Simulation summary

We ran r²SCAN+rVV10 on amorphous Ti85Bi8Si7 oxide (remark: a learned potential made the glass) and found that its minimum thermal conductivity at 300 K (Cahill-Pohl model) is 1.1 W/mK, its high-T Cahill-Watson-Pohl minimum thermal conductivity is 1.3 W/mK, its longitudinal speed of sound is 5.98 km/s and its transverse sound speed c_T is 3.14 km/s. We ran r²SCAN+rVV10 on glassy 93HfO2·7TiO2 (remark: a learned potential made the glass; this method failed its lab check; its conductivities tend to be low) and found that its thermal conductivity at 600 K from Allen-Feldman theory is 1.01 W/mK. When glassy 68.3ZnO·16.1Al2O3·8.1In2O3·7.5SiO2 is calculated with r²SCAN+rVV10 (remark: a learned potential made the glass; this method failed its lab check; its conductivities tend to be low), the thermal conductivity at 600 K from Allen-Feldman theory is 0.842 W/mK. We ran r²SCAN+rVV10 on glassy Ge21As19Sb22Se38 (remark: a learned potential made the glass; this method failed its lab check; its conductivities tend to be low) and found that its thermal conductivity at 100 K from Allen-Feldman theory is 0.146 W/mK, its thermal conductivity at 150 K from Allen-Feldman theory is 0.154 W/mK, its thermal conductivity at 200 K from Allen-Feldman theory is 0.158 W/mK, its thermal conductivity at 250 K from Allen-Feldman theory is 0.159 W/mK, its thermal conductivity at 400 K from Allen-Feldman theory is 0.161 W/mK and its thermal conductivity at 500 K from Allen-Feldman theory is 0.162 W/mK.